First-principles data

SrCa2Zn2Ga2(11-20) [No. 166], 6.7-Å-thick slab
functional: HSE12
remark: doubtful: it includes the strain energy of another functional's geometry
surface energy: 0.87 J/m²

Hf2TiRh3 [P4/mmm], (101) surface, 8.8 Å film
functional: optB88-vdW
theoretical band gap: 0.00 eV

Ag2In3Sn2(100) [No. 12], 8.3-Å-thick slab
functional: HSEsol+SOC
work function: 4.10 eV

monoclinic diarsenic triselenide, Ga incorporated on the As sublattice (Ga_As) (site 1 of 2), site fraction 1/16
functional: rVV10
substitution energy: -0.29 eV

RbHgTlCl6(11-20) [No. 149], 3.4-Å-thick slab
functional: r2SCAN
ionization potential: 7.50 eV

CaGa4 [No. 12]
functional: r2SCAN+SOC
density of states within about 0.2 eV of the Fermi level: 0.146 states/eV per atom

Ca5AuZn4 [P4/mmm]
functional: vdW-DF-C09
elastic constant C33: 57.86 GPa
elastic constant C44: 37.72 GPa
Poisson's ratio (Hill average): 0.267

MgMn5Se6 [P-62m]
functional: HSE06
net magnetic moment: 2.08 μB per atom

TaTi2Sn2Se10 [No. 12]
functional: r2SCAN+D3(BJ)
mean spacing of the layers: 6.087 Å

MoNi2Cu(110) [No. 123], 3.7-Å-thick slab
functional: PBEsol
surface energy: 2.57 J/m²

EuMg2Sb2 [No. 164], As incorporated on the Sb sublattice (As_Sb), 16.7% As-doped
functional: PBEsol
density of states within about 0.4 eV of the Fermi level: 1.427 states/eV per atom
spin polarisation near the Fermi level: 97.04 %
net spin moment of the cell: 21 μB
largest spin moment on one atom: 6.863 μB

ordered Hf0.25Zr0.75WAg [No. 107]
functional: r2SCAN+SOC
remark: doubtful: it includes the strain energy of another functional's geometry
energy of mixing from HfWAg and ZrWAg in the P4/nmm structure: 5.541 meV/atom

tricalcium dinitride(11-20) [No. 164], 11.5-Å-thick slab
functional: HSE06
mean distance to the nearest neighbour: 2.320 Å
distance between the film's outermost nuclei: 9.987 Å
shortest distance between two atoms: 2.248 Å

dichromium carbide [No. 140]
functional: r2SCAN
volume: 8.9 Å³ per atom

TaNb7N5 [No. 38], neutral N vacancy (V_N) (next to 6 Nb), 26-atom supercell, referenced to the pure elements
functional: PBEsol
formation energy: 2.82 eV

Sc2AlN3 [I4/mmm]
functional: r2SCAN
mean electron effective mass: 0.26 electron masses

NaSrRu2O6 [No. 26], neutral Na vacancy (V_Na), 40-atom host supercell
functional: HSE06
remark: doubtful
density of states within about 0.4 eV of the Fermi level: 0.097 states/eV per atom
spin polarisation near the Fermi level: -99.96 %
net spin moment of the cell: 21 μB

Ti3Zn2O(001) [No. 213], 10.1-Å-thick slab
functional: WC
work function: 3.15 eV

Ti3FeRh2 [P4/mmm], (101) surface, 5.6 Å film
functional: PBEsol
surface energy: 2.53 J/m²

NpAs [Fm-3m], (001) surface, 8.6 Å film
functional: LDA
net magnetic moment: 1.88 μB per atom

CaCuF5 [No. 15]
functional: N12
remark: not the ground state; doubtful: the moment doesn't fit the electron count, so bands are partly filled on this k-mesh
largest spin moment on one atom: 0.682 μB

Ti3Se4(010) [No. 12], 5.2-Å-thick slab
functional: PBEsol
density of states within about 0.2 eV of the Fermi level: 0.786 states/eV per atom

ordered TaW4.5Mo0.5, (10-10)-oriented film, film thickness ~8 Å, {211}-oriented with respect to the parent cubic axes, Re in place of the outermost W
functional: HSE12s
density of states within about 0.2 eV of the Fermi level: 0.637 states/eV per atom

PtNi2(010) [No. 12], 3.7-Å-thick slab
functional: PBEsol
surface energy: 2.45 J/m²